DFT results

## reaction PtF6* + H* → PtF5* + HF* on Si-terminated PtSi(011) (axes b < a < c) precovered with 2.5 H per nm², 1.58 nm² surface supercell
rev-vdW-DF2 results
remark: this method missed its lab check on clean surfaces' barriers; it may split as it lands; a lower path, on which other bonds change too, may exist; the path may rise further; only an estimate, as no saddle converged; further bonds break past the saddle
barrier height from the separately adsorbed reactants: 1.07 eV

## reaction Hf(CH3O)(MeCp)2(CH3)(NH2)* + H* → Hf(CH3O)(MeCp)2(NH2)* + CH4* on Hf/N-terminated HfN(100)
RPBE//rev-vdW-DF2 results
remark: a lower path, on which other bonds change too, may exist; further bonds break past the saddle
barrier height from the separately adsorbed reactants: 1.69 eV

## reaction Ru(acac)3* + O* → Ru(acac)2* + CH3C(O)2CHC(CH3)O* on Ru(10-15) precovered with 5.9 O per nm², 1.69 nm² cell, acac: acetylacetonate
rev-vdW-DF2 results
remark: this method missed its lab check on clean surfaces' barriers; the layer rearranges into a higher form than its reference, and a lower one may exist; the search may have missed a lower arrangement of the layer; the barrier may be too low, as DFT didn't follow the whole path; DFT didn't follow the whole path
barrier height from the separately adsorbed reactants: 1.82 eV

## MoO(NH2)Cl3* + H* → MoO(NH2)Cl2* + HCl* on the Mo/N-terminated β-Mo2N(001) surface
optB88-vdW//rev-vdW-DF2 results
remark: the same calculation in rev-vdW-DF2 missed its lab check; a much lower path may exist; the path's real top is probably higher; only an estimate, as no saddle converged
barrier height from the separately adsorbed reactants: 4.32 eV